First-principles data

Within r2SCAN+rVV10, K2TeI2Cl4 in #87 is found to have an unsigned quadrupole coupling constant (QCC) of Cl of 32.8 MHz and a frequency of the uppermost Cl NQR line of 16.4 MHz. Al5Se8 in #216 was studied in DFT-r2SCAN, where its average QTAIM atomic volume of Al equals 5.7 Å^3 and its average QTAIM atomic volume of Se equals 32.0 Å^3. Within DFT-r2SCAN, Ce2Rh3Be in R-3m is found to have a Js of 0.13 T and a P(EF) of 40 %. Within DFT-r2SCAN, CaMn2Al10 in Cmcm is found to have an elastic modulus c11 of 172 GPa, an elastic modulus c12 of 35.4 GPa, an elastic modulus c13 of 40.6 GPa, an elastic modulus c22 of 189 GPa, an elastic modulus c23 of 33.8 GPa and an elastic modulus c33 of 157 GPa. BaNiF5 in #19 was studied in r2SCAN+U, where its elastic modulus c44 equals 30.9 GPa, its elastic modulus c55 equals 21.1 GPa and its elastic modulus c66 equals 37.5 GPa. Within r2SCAN+rVV10, Cs3SbBr7 in #127 is found to have an E_f of -1.4 eV per atom. Within DFT-r2SCAN, KTbCr2O8 in P212121 is found to have an electron m* (∥ b) of 12 m_e and an effective electron mass in the a direction of 27 m_e. Within r2SCAN+U, Ba2Mn2TiSi2O9(PO4) in #2 is found to have a m*_DOS (electrons) of 2.6 m_e, a conduction-band effective DOS at room temperature of 1.1e+20 cm⁻³, an E(next same-spin CB) − E(lowest CB) of 0.57 eV, an energy separation to the opposite-spin conduction band minimum of 2.18 eV, a mh of 8.9 m_e and a m*_DOS,h of 6.0 m_e. Within DFT-HSE06, Ba4Co3NbO12 in #1 is found to have a largest magnitude of the magnetisation integrated over one Co-centred atomic sphere of 1.01 μ_B and a largest magnitude of the magnetisation integrated over one O-centred atomic sphere of 0.10 μ_B. full-Heusler Co2TiGe was studied in DFT-r2SCAN, where its 3d-projected electron count per Co site in the occupied bands equals 7.9, its occupied Co 3d band center relative to the Fermi level equals -2.35 eV, its 3d-projected electron count per Ti site in the occupied bands equals 3.0, its occupied Ti 3d band center relative to the Fermi level equals -2.68 eV, its 4s-projected electron count per Ge site in the occupied bands equals 1.4 and its occupied Ge 4s band center relative to the Fermi level equals -10.25 eV. Ca2Pt2Cd in #71 was studied in DFT-r2SCAN (remark: metallic, and in good metals electrons carry most of the heat), where its electronic contribution to the thermal conductivity at room temperature (Wiedemann–Franz law) equals 68 W/mK, its K/G equals 2.59, its vl equals 3.75 km s⁻¹, its shear sound velocity equals 1.89 km s⁻¹, its vm equals 2.12 km s⁻¹, its θD equals 225 K and its minimum lattice thermal conductivity equals 0.53 W/mK. Within DFT-r2SCAN, CaCu3Ga4 in #123 is found to have a compression modulus of 83 GPa. Within DFT-r2SCAN, Ba2RhIrN2 in Pmmm is found to have a R at λ = 450 nm of 34 %, a R at λ = 550 nm of 38 %, a R at λ = 633 nm of 47 % and a R at λ = 650 nm of 50 %. C5H5ClN4 in #64 was studied in r2SCAN+SOC, where its valence-band spin splitting equals 0.00 meV, its valence-band spin-splitting strength αv equals 0.00 eV Å, its conduction band spin-splitting energy equals 0.00 meV and its CB spin-splitting coefficient α equals 0.00 eV Å. Within DFT-r2SCAN, Sc2HfTiP4 in #10 is found to have a volume of 18 Å3/atom. Yb4MgPd in #216 was studied in DFT-r2SCAN, where its 5d-projected electron count per Yb site in the occupied bands equals 1.7, its occupied Yb 5d band center relative to the Fermi level equals -1.74 eV, its 4f-projected electron count per Yb site in the occupied bands equals 13.8, its occupied Yb 4f band center relative to the Fermi level equals -0.35 eV, its 4d-projected electron count per Pd site in the occupied bands equals 9.3 and its occupied Pd 4d band center relative to the Fermi level equals -3.51 eV.